First-principles data

formula, case, theory, remark, energy relative to the wurtzite film [meV per formula unit]
"layered hexagonal phase of AlN with zirconium on 6.25% of the cation sites and a compensating cation-vacancy concentration of 2.08% of those sites, constrained to stay flat", "epitaxially strained to the (0001) plane of the wurtzite phase at 0% biaxial strain, single Al44Zr3N48 SQS", r2SCAN meta-GGA, not checked against measurements, 333.6
"AlN with dual cation substitution by Zn (8.33%) and Hf (8.33%) in the layered-hexagonal (h-BN-type) phase, layers held planar", "epitaxially strained to the (0001) plane of the wurtzite phase at +2% biaxial strain, single Al40Zn4Hf4N48 SQS", GGA-PBEsol, not checked against measurements, 197.1
"GaN with dual cation substitution by Ca (16.7%) and Hf (16.7%) in the layered-hexagonal (h-BN-type) phase, layers held planar", "epitaxially strained to the (0001) plane of the wurtzite phase at +2% biaxial strain, single Ga32Ca8Hf8N48 SQS", GGA-PBEsol, not checked against measurements, 231.4